Within r2SCAN+rVV10, PdPtSi2S6 in No. 8 is found to have a mean distance from Pd to its 4 nearest neighbours of 2.336 Å and a mean distance from Pt to its 4 nearest neighbours of 2.321 Å.